First-principles data

r2SCAN with HSE06 band edges run on trigonal Hf2N2S [P-3m1], Hf(i) (remark: further charges may be stable) finished: unpaired-electron count n_unp at a net charge of +4 = 0.00, unpaired-electron count n_unp at a net charge of +3 = 1, unpaired-electron count n_unp at a net charge of +2 = 0.00, unpaired-electron count n_unp at a net charge of 0 = 0.00
r2SCAN with HSE06 band edges run on monoclinic lanthanum vanadate, Vac(V) finished: unpaired-electron count n_unp at a net charge of -5 = 0.00